First-principles data

Compound  Symmetry  Method  Mean electron mass [m_e]
SrCs$_{2}$Se$_{2}$O$_{8}$  No. 166  r²SCAN  0.51